According to rev-vdW-DF2, ordered Hf0.5Zr0.5SeTe (P-3m1) (2 + 2 superlattice) has a formation energy from the elements of -1.10 eV/atom.
At the DFT (PBEsol) level, A15 V3Sn shows a formation energy from the elements of -0.11 eV/atom. Measurements on V3Sn (Pm-3n) find a formation enthalpy of -66.9 kJ/mol (cubic, 298 K).
According to LAK, CsGeI3 (R3m) (remark: doubtful: it includes the strain energy of another functional's geometry) has a formation energy from the elements of -1.05 eV/atom.
At the DFT (PBEsol) level, Mn2Co4AlGe (P4/mmm) (1 + 1 superlattice) shows a formation energy from the elements of -0.33 eV/atom.